- NiIr7 (Fm-3m): r2SCAN+rVV10 average DOS within approximately ±0.2 eV of the Fermi level 0.791 states/eV per atom, near-E_F spin polarization -9.22 %, largest single-site spin moment (m_max) 1.115 μB
- TiW2Al2 (P4/mbm, tetragonal): GGA-PBEsol average DOS within approximately ±0.2 eV of the Fermi level 0.368 states/eV per atom, G_H 118.2 GPa, Young's modulus (Voigt–Reuss–Hill average) 294.2 GPa, stiffness matrix element C11 320.1 GPa, stiffness matrix element C12 116.0 GPa, stiffness matrix element C13 134.6 GPa
- BaIr2Cu (R3m): r2SCAN+rVV10 average DOS within approximately ±0.2 eV of the Fermi level 1.002 states/eV per atom, avg. Fermi velocity v_F 2.493 10⁵ m/s
- Hf6TeSe3 (Amm2, orthorhombic), +1% biaxial strain parallel to (001): rVV10 average DOS within approximately ±0.2 eV of the Fermi level 0.394 states/eV per atom, strain energy 3.242 meV per atom, avg. in-plane stress (+ = tension) 2.153 GPa